- non-crystalline GeSe, reaction Ge-Se + NH3 → Ge-NH2 + H-Se of one molecule with one Ge-Se bond, cleavage of one 2.43 Å bond selected for a low-lying TS, attacked Ge coordinated to 2 Se and 2 Ge, departing Se to 2 Ge, bond angle 94° at that Se: PBE0-D3(BJ) on r2SCAN+rVV10 geometries (remark: a learned potential made the glass) calculated Eg(Γ) before the molecule arrives 1.99 eV, calculated Γ-point electronic gap of the cell in the initial state (molecule in place, not yet reacted) 1.97 eV, calculated supercell band gap at Γ in the product state 1.85 eV
- bare m-HfO2(001) surface, surface Hf atom (bonded to 4 O, and to O of the adsorbate; 0.8 Å below the adsorbate-free surface's top heavy atom) beside reacted iPrOH (split into C3H7O (on Hf) and H (on O)), at a coverage of 0.95/nm²: PBEsol ΔSCF on r2SCAN+rVV10 geometries (remark: its lab check passed, but had no case like this; the surface is metastable, as it has a lower form; other products may be lower; less sure for a transition metal in a compound) Hf 4f7/2 chemical shift referenced to the substrate's own Hf 4f7/2 line -0.31 eV
- monoclinic O2Zr in #14, Zr-site Ga, charge 0, spin 1/2, about C1 symmetry, nucleus: O with 3 Zr at 2.03 to 2.18 Å, 2.93 Å from the atom with the most spin: PBEsol on HSE06 geometries (remark: a lower, rearranged state exists) ¹⁷O isotropic hyperfine coupling constant -2.74 MHz, ¹⁷O anisotropic HFCC A_aniso (A∥ = A_iso + 2A_aniso) -7.06 MHz, eQV_zz/h at the ¹⁷O nucleus -1.03 MHz, Voronoi spin population of the atom 0.044 electrons
- (101) surface of α-cristobalite SiO2 with 4.9 Q³ silanols/nm², band of the C-H stretch of CH bonded to two C and Hf (5 modes per cell) at the reacting site after the step O-Hf(C5H5)(NMe2)(OH)* + H2O → O-Hf(C5H5)(OH)2* + HNMe2 (earlier: HfCp(NMe2)3 binds at O-H and loses NMe2 as HNMe2, then H2O replaces the grafted group's NMe2 with OH, releasing HNMe2), A_cell = 1.6 nm²: r2SCAN+rVV10 (remark: not checked against measurements; the product may have lower forms) IR intensity per cell with the field normal to the surface 0.3 km/mol
- bare (111)-oriented Ir, band of the umbrella of CH3 bonded to O (one mode per cell) at the reacting site before the step OMe* + H* → MeOH (earlier: MeOH dissociates at a bond to H), A_cell = 1.0 nm²: rev-vdW-DF2 (remark: such values missed their lab check in r2SCAN+rVV10) harmonic frequency 1373 cm^-1
- (2×1) Si0.5Ge0.5(100) with one hydrogen atom chemisorbed on each atom of the surface dimers, etch step (*Ge)(*Si)(*SiH)GeH + HF(g) → (*Ge)(*Si)GeHF + *SiH2 (HF breaking the Ge-Si dimer bond), Ge bound before reaction to one H (1.54 Å), two Si (2.40 and 2.46 Å) and another Ge (2.44 Å), of which the 2.46 Å bond breaks, 1.22 nm² in-plane cell: r2SCAN+rVV10 (remark: one random arrangement of the alloy) Ge-F distance at the transition state (a bond that the reaction forms) 2.25 Å, Si-H distance at the transition state (a bond that the reaction forms) 2.02 Å, scissile F–H bond length in the transition structure 1.02 Å, scissile Ge–Si bond length in the transition structure 3.32 Å, lower bound on the imaginary frequency of the transition state 255 cm^-1
- In-Zn-O in the amorphous phase (In:Zn at. ratio 1:2), O atom (bonded to 1 In and 3 Zn at 1.91 to 2.22 Å), melt-quench model no. 4, without defects: HSE06 on r2SCAN geometries (remark: such values missed their lab check; a learned potential made the glass) ¹⁷O C_Q -1.23 MHz
- B3 AlAs, As-site C paired with an As monovacancy, charge +2, Cs symmetry, local vibrational mode: the 5th highest of 8, mostly of atoms other than the defect's C, in a phonon gap: DFT-r2SCAN (remark: the structure may be metastable in r2SCAN) fractional contribution to the mode's kinetic energy from the larger contributor of 2 aluminum atoms 2.03 Å from the defect's carbon 0.27, fractional contribution to the mode's kinetic energy from the smaller contributor of 2 aluminum atoms 2.03 Å from the defect's carbon 0.26, fractional contribution to the kinetic energy of the mode from one aluminum atom located 2.04 Å from the defect carbon 0.09, fractional contribution to the kinetic energy of the mode from one aluminum atom located 1.95 Å from the defect carbon 0.04, kinetic energy fraction of the mode localized on an As atom near the defect 0.03
- amorphous-phase Al2O3, θ(F) = 7.2 nm⁻², ligand transfer F* + HCOOH → HCOO* + HF, which hands HCOO to a top Al atom (originally bonded to 2 O and 2 F), A = 1.11 nm² per surface cell: r2SCAN+rVV10 (remark: not checked against measurements; one patch of a glass that a learned potential made; the ligand ends on another atom; the surface is metastable, as it has a lower form) ΔEr from the lowest-energy bound state found to the separated products 1.30 eV
- gas-phase ligand exchange Ni(acac)2 + SiH3N(CH3)2 → Ni(N(CH3)2)(acac) + SiH3OC(CH3)(CHC(CH3)(O)), acac: acetylacetonate: PBE0-D3(BJ)//ωB97X-D3(BJ) (remark: not checked against measurements; a ground state's spin is unsure) enthalpy change of the reaction at 298 K 117.0 kJ/mol
- periclase (MgO), Mg-site Na, charge 0, spin 1/2, about Cs symmetry, nucleus: Na with 6 O at 2.17 to 2.23 Å, part of the defect, 2.23 Å from the atom with the most spin: PBEsol on HSE06 geometries (remark: HSE06, which gave the structure, may spread the hole too far; its structure isn't quite that of the measured centre) ²³Na nuclear quadrupole coupling constant 0.54 MHz, Voronoi spin population of the atom 0.002 electrons
- the reaction Zn(C2H5)2* → Zn(C2H5)* + C2H5* on Mo(110) precovered with 2.3 (Cp) per nm², 1.75 nm² cell: r2SCAN+rVV10//rev-vdW-DF2 (remark: the same calculation in rev-vdW-DF2 missed its lab check on clean surfaces' barriers; no saddle was found on the path) barrier along the proposed path, relative to the adsorbed reactant 0.06 eV, E_max of the proposed path vs. gas-phase reactant -1.75 eV
- amorphous Ga-Zn oxide (Ga:Zn = 2:1), O atom (bonded to 2 Ga and 1 Zn; 3.65 Å from the defect) at an O vacancy holding one H (charge +1; as H on metal; the missing O was bonded to 2 Ga and 1 Zn; nearest metals Ga at 1.9 Å, Zn at 2.0 Å, Ga at 2.5 Å, Ga at 2.5 Å and Zn at 3.5 Å): HSE06 on r2SCAN geometries (remark: such values missed their lab check; a learned potential made the glass; includes a lasting rearrangement of the glass) ¹⁷O C_Q 5.57 MHz
- In-Ga-O in the amorphous phase (In:Ga at. ratio 2:1), In atom (bonded to 5 O; to 6 O without the defect; 3.99 Å from the defect) at an O vacancy (charge +2; the missing O was bonded to 2 In and 2 Ga; nearest metals In at 2.1 Å, Ga at 2.2 Å, In at 2.2 Å, Ga at 2.5 Å and Ga at 3.7 Å): DFT-r2SCAN (remark: such values missed their lab check, which had only other elements; a learned potential made the glass) ¹¹⁵In C_Q 355 MHz, EFG tensor asymmetry 0.69
- a single Pt adatom on Rh(111) under 3% of biaxial tension: DFT-PBEsol (remark: not checked against measurements) adatom migration barrier for hopping in the most favourable direction 0.148 eV
- 4H-CSi in #186, Si-site Mo, 4H polytype, charge 0, spin 1, on the quasi-cubic site of Si, about C3v symmetry, nucleus: Si with 4 C at 1.87 to 1.90 Å, 3.04 Å from the atom with the most spin, mean of 3 alike: DD-PBE0 on HSE06 geometries (remark: the isotropic part lacks core polarization) isotropic HFCC of ²⁹Si -29.1 MHz, anisotropic ²⁹Si hyperfine constant b (A∥ = a + 2b) -1.50 MHz
- amorphous oxide with a metal composition of In:Ga:Zn = 2:1:1, In atom (bonded to 6 O at 2.10 to 2.23 Å), melt-quench model no. 8, without defects: HSE06 on r2SCAN geometries (remark: such values missed their lab check, which had only other elements; a learned potential made the glass) ¹¹⁵In C_Q -96 MHz
- single Rh interstitial in amorphous SiO2 containing one OH group for every six Si atoms, for q = -1, averaged over cells with only the lowest-energy site of each counted: DFT-r2SCAN (remark: this method missed its lab check; the glass is a bond-switching model) nearest-neighbor distance of Rh 1.68 Å
- zircon (O4SiZr), Si-site P paired with Zr-site Y, charge +1, spin 1/2, about Cs symmetry, nucleus: O with 1 Si at 1.60 Å and 2 Zr at 2.15 to 2.30 Å, 2.67 Å from the atom with the most spin, mean of 2 alike: r2SCAN on HSE06 geometries (remark: the sign means little, as η is near 1) eQV_zz/h at the ¹⁷O nucleus -1.91 MHz
- amorphous In-Ga oxide (In:Ga = 1:5), O atom (bonded to 1 In and 2 Ga; 1.44 Å from the defect) at an O vacancy holding one H (charge -1; as H on metal; the missing O was bonded to 3 Ga; nearest metals Ga at 1.7 Å, Ga at 1.8 Å, Ga at 2.2 Å, In at 3.2 Å and Ga at 3.4 Å): HSE06 on r2SCAN geometries (remark: such values missed their lab check; a learned potential made the glass; metals trap two of the electrons, and in HSE06 such forms are almost never as stable as charge +1) ¹⁷O C_Q -5.68 MHz
- amorphous oxide with a metal composition of In:Ga:Zn = 4:1:1, In atom (bonded to 6 O at 2.08 to 2.31 Å), melt-quench model no. 7, without defects: DFT-r2SCAN (remark: such values missed their lab check, which had only other elements; a learned potential made the glass) ¹¹⁵In C_Q -223 MHz, EFG tensor asymmetry 0.59
- dissociation of adsorbed MoO2Br2 into MoO2Br* and Br* on Si-terminated MoSi2(112) (tetragonal phase) bearing 4.0 N(CH3)2 per nm², lateral cell area: 1.24 nm²: harmonic transition-state theory on rev-vdW-DF2 (remark: this method missed its lab check on clean surfaces' barriers; the saddle has no imaginary mode on a rigid slab; the surface itself rearranges; any barrier to entering the layer is left out; may be too fast, as any rise to the separated fragments isn't counted) log10(reaction probability per collision from the gas) at 300 °C, site blocking by the layer ignored 0.0
- zinc-blende GaP in F-43m, Ag on Ga's site, net spin 2 μB at charge 0 and 1 μB at charge -1: DD-r2SCAN (remark: the spin is unsure; such values missed their lab check) classical (Franck-Condon) emission energy for radiative electron capture at charge 0 1.71 eV, optical ionization energy (vertical) for electron detrapping from charge -1 1.95 eV, vertical photoluminescence energy for hole capture at charge -1 0.41 eV, Franck-Condon photoionization energy for hole release from charge 0 0.64 eV
- Ru(CH2CHCHCH2)(PhEt) adsorbed on Ru(0001) precovered with 7.5 O per nm², 1.59 nm² cell, PhEt: ethylbenzene: RPBE//rev-vdW-DF2 (remark: the same calculation in rev-vdW-DF2 missed its lab check on clean surfaces; an adsorbate's ring lies on the surface, and has nearly left its metal; an adsorbed state may be short-lived) adsorption energy (negative values indicate binding) 0.69 eV
- GaN(0001) with 75% of the surface Ga atoms terminated by NH2 and 25% by NH3, after adsorption of 3.8 HF/nm², A = 1.05 nm² per surface cell: r2SCAN+rVV10 (remark: from a provisional projection; the polar slab has an unscreened field) arithmetic mean of the F-Ga ICOHP over added F atoms bonded to 1 Ga -6.26 eV, ⟨ICOBI⟩(F–Ga), added F, CN_Ga = 1 0.55
- F-terminated bixbyite In2O3(111) (3.4 F nm⁻²), ligand transfer F* + SnCl4 → Cl* + SnFCl3, which hands Cl to a top In atom (originally bonded to 3 O and 3 F), A = 1.78 nm² per surface cell: rev-vdW-DF2//r2SCAN+rVV10 (remark: not checked against measurements; the reagent may bind far more strongly at the surface's O) energy of adsorption before the reaction step (negative if bound) -1.44 eV
- the gas-phase abstraction Nb(N(CH3)2)5 + H → Nb(CH3NCH2)(N(CH3)2)4 + H2: ωB97M-V//ωB97X-D3(BJ) quantum tunnelling correction factor at 100 °C from the Eckart model for the highest transition state 1.7, quantum tunnelling correction factor at 200 °C from the Eckart model for the highest transition state 1.4, quantum tunnelling correction factor at 300 °C from the Eckart model for the highest transition state 1.3, quantum tunnelling correction factor at 400 °C from the Eckart model for the highest transition state 1.2
- bare AlN(10-10), C atom (in C12H10Co2O6; bonded to O and Co; one of 3 alike) of reacted dicobalt hexacarbonyl tert-butylacetylene (rearranged), coverage 0.59 per nm²: PBEsol ΔSCF on r2SCAN+rVV10 geometries (remark: not checked against measurements; other products may be lower; less sure, as electrons probably drifted into a level that the hole pulls down) core-level C 1s binding-energy shift (relative to C bonded to O and Co in gaseous CCTBA, a mean over 6 such atoms) -1.02 eV
- aqueous reaction Si(NH2)2(OH)-N(SiH3)2 + H3PO4 + H3O⁺ (Si–N cleavage, silicon nitride cluster model), 1 M pre-complexed etchant, +3 explicit H2O, associative route: r2SCAN-D4/SMD//B3LYP-D4 (remark: this method missed its lab check; in ωB97M-V/SMD it lies below a neighboring minimum, so is no barrier from that side) free energy of the Si–O bond-forming transition state TS1 relative to the isolated reactants at 25 °C -14.9 kJ/mol
- freestanding (-111)-oriented monoclinic HfO2 (P21/c) thin film with a thickness of 6 cation layers, bare slab, 2 In_Hf + 1 V_O per 44 Å² cell, In in the 2nd cation layer: LDA on r2SCAN+rVV10 geometries (remark: the same calculation in r2SCAN+rVV10 missed its lab check; includes a move of the O vacancy to the surface) E(In at site) − E(In at mid-film), negative if favorable -0.343 eV per In
- bare RuAl(110), C atom (bonded to O and Co, and to Ru of the surface; one of 2 alike) of intact adsorbed dicobalt hexacarbonyl tert-butylacetylene, coverage 1.00 per nm²: RPBE ΔSCF on r2SCAN+rVV10 geometries (remark: its lab check passed, but had no case like this; partly dissociated, with a bond stretched by over 18%; at best metastable, as a reacted form is lower) C 1s core-level binding energy relative to EF (calibrated against one experimental peak) 285.18 eV
- all-amorphous HfO2-on-In3GaZn2O8 stack, In atom (bonded to 5 O at 2.05 to 2.34 Å and 1 F at 2.32 Å; bonded to the added F; 3.3 Å into the amorphous In3GaZn2O8 from the interface) at an O vacancy with added F (charge +1; 2.8 Å into the amorphous In3GaZn2O8 from the interface) in a stack: HSE06 ΔSCF (remark: atoms' shifts narrowly missed their lab check; one small model of the interface) XPS binding-energy shift of In 3d from the same atom's defect-free value 0.42 eV